Simulation summary

1. gaseous ZrCl4(C2H4)⁻, doublet, anion of: tetrachloro(ethylene)zirconium: ωB97X-D3(BJ) Hirshfeld spin population on the ethylene ligand 0.57